Computed values

When the (11-20) surface of CdHgSTe in R3m (4.4 Å film) is calculated with PBEsol, the mean NN distance is 2.538 angstrom, the distance between the top and bottom atomic planes of the slab is 3.037 angstrom and the minimum nearest-neighbour distance is 2.462 angstrom.